DFT results

Formula; Symmetry; System; Functional; Result
ZnMg2As2; P3m1, no. 156; ε_biax = -0.75% in the (0001) plane; DFT (r2SCAN); average volume per atom 19.8 Å³/atom
Ti3Ru3IrRh2Al3; Imm2; -; BEEF-vdW; formation energy per atom -0.97 eV per atom